{"formula": "Mg4Si4SeO11", "sg": "P1", "case": "dopant pair: middle", "xc": "HSE06", "d_min(Se–Se) [Å]": 3.528}